Calculated properties

r2SCAN gives orthorhombic CuNiS3Sb [P212121, #19] a V/N of 18.8 Å³/atom.
r2SCAN gives the (110) surface of orthorhombic O13P4Y2 [C2221, #20] (top layer O (out of YPO2), then O, YPO (out of YPO2) and O, from the bulk band edges) an ionization potential of 8.58 eV.
r2SCAN gives the (10-10) surface of hexagonal FeGa2Sc6 [P-62m, #189] (top layer Sc, then Ga) a magnetic moment within the atomic spheres of the uppermost Fe atoms of 2.09 μ_B.
r2SCAN predicts that the (101) surface of tetragonal Co4Ga3Ta [I4/mmm, #139] (top layer Co, then Ga, Co and Ta and, on the other side, top layer Ga, then Co, Ga, Co and Ta) has an average surface energy of 2.12 J m⁻² and a mean direction-averaged surface stress (tensile positive) of 2.5 N/m.
HSE06 gives the (10-1) surface of monoclinic Bi2MnNiO6 [P21/c, #14] (top layer a half-occupied layer of O, then a half-occupied layer of O, O, Bi2NiMn, O, 2 O, 2 O and O, from the bulk band edges) an ionization potential of 5.72 eV.
r2SCAN with HSE06 band edges predicts that a vacant oxygen site (VO) in orthorhombic Au2O3 [Fdd2, #43] (site 8a at 0 0 0.06) has a number of unpaired electrons per defect of charge 0 of 0.00 and a number of unpaired electrons per defect of charge -1 of 1.
r2SCAN gives a carbon interstitial neighboring hydrogen in an interstitial position (C_i–H_i) in cubic C [Fd-3m, #227] an E_b (> 0 is attractive) for C_i[0] + H_i[+] -> (C_i–H_i)[+] of 3.32 eV, an E_b (> 0 is attractive) for C_i[0] + H_i[0] -> (C_i–H_i)[0] of 3.70 eV and an E_b (> 0 is attractive) for C_i[0] + H_i[-] -> (C_i–H_i)[-] of 3.37 eV.
HSE06 predicts that silicon substituting for gallium neighboring a vacant gallium site (SiGa–VGa) in zincblende AsGa [F-43m, #216] (remark: shallow levels aren't counted) has a highest stable charge state q_max of 0 e and a most negative stable charge state of -2 e.
r2SCAN predicts that zirconium substituting for hafnium neighboring a vacant hafnium site (ZrHf–VHf) in monoclinic HfO2 [P21/c, #14] (remark: the host may rearrange around Zr_Hf–v_Hf(-1)) has a metastable (-/2-) level relative to the valence band maximum of 1.35 eV.
r2SCAN+rVV10 predicts that the (201) surface of Sr4SeS3 [C2/m] (ending in half a plane of Se over Sr, from the bulk band edges) has a conduction band minimum below the vacuum level of 2.54 eV.
HSE06 gives the (1-10) surface of triclinic B9Rb4S9 [P-1, #2] (top layer S, then Rb, from the bulk band edges) an ionization potential of 5.60 eV.
HSE06 gives sodium diffusing interstitially in N2OSi2 (orthorhombic, q=+1) (remark: this method missed its lab check) an E_m along [0 0 1] of 0.51 eV.
r2SCAN+rVV10 gives a neutral vacant germanium site (VGe) in chalcopyrite As2CdGe [I-42d, #122] (Ge-rich) (remark: ends as As on Ge's site beside a vacancy of As) a ΔM_tot of 0.0 μ_B.
r2SCAN predicts that the (010) surface of monoclinic ErKO8S2 [P21/c, #14] (top layer O, then K, from the bulk band edges) (remark: 4f levels left out) has an ionization potential of 7.12 eV.
r2SCAN with HSE06 band edges predicts that antisite barium on the tin sublattice (BaSn) in monoclinic Ba2O8Sn3 [C2/m, #12] (site 4h at 0 0.26 0.5) (remark: further charges may be stable) has a number of unpaired electrons per defect of charge 0 of 0.00, a number of unpaired electrons per defect of charge -1 of 1 and a number of unpaired electrons per defect of charge -2 of 0.00.
r2SCAN with HSE06 band edges predicts that a vacant oxygen site (VO) in trigonal Fr3LuO8P2 [P-3m1, #164] (site 2d at 1/3 2/3 0.87) (remark: further charges may be stable) has a (2+/+) level relative to the valence band maximum of 1.64 eV, a (2+/+) level's depth below the conduction band minimum of 4.45 eV, a (+/0) level relative to the valence band maximum of 2.87 eV and a (+/0) level's depth below the conduction band minimum of 3.22 eV.
r2SCAN predicts that the (101) surface of HfTi2Pd4Sb4 [I-42m] (ending in half a plane of Sb over Pd, from the bulk band edges) has a conduction band minimum below the vacuum level of 3.91 eV.
HSE06 predicts that the (001) surface of Ba(OH)I [Pnma] (ending in I over H, from the bulk band edges) has an ionization potential of 6.75 eV.
r2SCAN gives a dilute Sn impurity in tetragonal GaRu5Sc2Si2 [P4/mbm, #127] (remark: it replaces Ga) a solution enthalpy at the solid solubility limit of 0.09 eV and a solute misfit volume of 6.7 Å³ per solute atom.
r2SCAN with HSE06 band edges predicts that chromium substituting for lithium (CrLi) in B1 HLi has a number of unpaired electrons per defect of charge +5 of 0.00, a number of unpaired electrons per defect of charge +4 of 1 and a number of unpaired electrons per defect of charge +2 of 3.
r2SCAN predicts that the (001) surface of tetragonal Ga10La2Pd [I4/mmm, #139] (top layer Ga, then 2 Ga and Ga and, on the other side, top layer La, then Ga) has an average surface energy of 1.05 J m⁻² and a mean direction-averaged surface stress (tensile positive) of 0.4 N/m.
r2SCAN with HSE06 band edges gives cobalt substituting for magnesium (CoMg) in layered hexagonal MgMoN2 a number of unpaired electrons per defect of charge 0 of 3 and a number of unpaired electrons per defect of charge -1 of 2.
r2SCAN gives the (11-20) surface of CuCrS2 [R3m] (ending in CuCrS2 over CuCrS2) a magnetic moment within the atomic spheres of the uppermost Cr atoms of 2.80 μ_B.
r2SCAN gives the (100) surface of orthorhombic C3CrSc2 [Pbam, #55] (top layer Sc (out of ScC), then Cr, C, C (out of ScC), C, 2 Sc, C and ScC) an average surface stress (f_xx + f_yy)/2 (positive in tension) of 1.0 N/m.